Calculated properties

compound & functional & remark & ΔE‡ from the separately adsorbed reactants [eV] \\
\hline
reaction RhCp(CO)2* + H* → Rh(CO)2* + CpH* on Al/Rh-terminated RhAl(110) & r2SCAN+rVV10//rev-vdW-DF2 & the same calculation in rev-vdW-DF2 missed its lab check; the saddle has no imaginary mode on a rigid slab; the saddle is only one stage's, and another may be higher; the barrier may be too low, as DFT didn't follow the whole path; DFT didn't follow the whole path & 1.17 \\
the reaction Ir(CH2CHCH2)(CO)3* + O* → Ir(CO)3* + CH2CH(CH2)O* on Ir(211) & r2SCAN+rVV10//rev-vdW-DF2 & the same calculation in rev-vdW-DF2 missed its lab check; the barrier may be far too high, as the path may not begin at the reactant's lowest pose; only an estimate, as no saddle converged; further bonds break past the saddle & 1.53 \\